Computed values

tetragonal CoPd9Zn2 (P4/mmm) | r2SCAN | atomic volume 14.4 A^3/atom
orthorhombic ordered LiBr0.75Cl0.25 (Pmn21) | r2SCAN | atomic volume 23.8 A^3/atom
Sc2Hf4Ga3N3 (C2/c) | r2SCAN | atomic volume 15.5 A^3/atom
tetragonal ScHfBi (I4/mmm) | r2SCAN | atomic volume 23.9 A^3/atom
ScMg2ZrCu2Au2 (P-4m2) | r2SCAN | atomic volume 17.4 A^3/atom
trigonal KLaCdCl6 (P-31c) | r2SCAN+rVV10 | atomic volume 31.0 A^3/atom
rhombohedral Ca2LaMg9 (R-3m) | r2SCAN | atomic volume 27.2 A^3/atom
orthorhombic Pd3Zn2Al (Cmmm) | r2SCAN | atomic volume 14.0 A^3/atom
monoclinic YMg3Ag2 (C2/m) | r2SCAN | atomic volume 22.5 A^3/atom
monoclinic BaAu4 (C2/m) | r2SCAN | atomic volume 24.5 A^3/atom
hexagonal YCu4Ga6 (P-6m2) | r2SCAN | atomic volume 15.5 A^3/atom
monoclinic CsNiO2 (C2/c) | r2SCAN+U | atomic volume 22.1 A^3/atom